Simulation summary

Crystal	System	Method	Remark	log K for binding at 25 °C
the aqueous equilibrium [Ce(H2O)8]³⁺ + C2H4NO2⁻ ⇌ [Ce(C2H4NO2)(H2O)7]²⁺ + H2O	ligand, in any protonation state: glycinate	ωB97M-V/C-PCM//B3LYP-D4 with no outer waters	the same calculation in ωB97M-V/SMD missed its lab check	16.4
aqueous-phase ligand substitution ([Cu(H2O)4]⁺ + C6H15NO3 → [Cu(C6H15NO3)(H2O)]⁺ + 3 H2O)	ligand, in any protonation state: triethanolamine	r2SCAN-D4/SMD//B3LYP-D4 with 12 explicit outer waters	the same calculation in ωB97M-V/SMD missed its lab check; the method's mean absolute error on like measurements is 1.9 log units	7.1
the aqueous equilibrium [FeF5(H2O)]²⁻ + F⁻ ⇌ [FeF6]³⁻ + H2O	-	ωB97M-V/C-PCM//B3LYP-D4 with no outer waters	the same calculation in ωB97M-V/SMD missed its lab check	4.1
the aqueous equilibrium [Zn(H2O)6]²⁺ + Cl⁻ ⇌ [ZnCl(H2O)5]⁺ + H2O	-	r2SCAN-D4/SMD//B3LYP-D4 with no outer waters	the same calculation in ωB97M-V/SMD missed its lab check; the method's mean absolute error on like measurements is 8.8 log units	8.6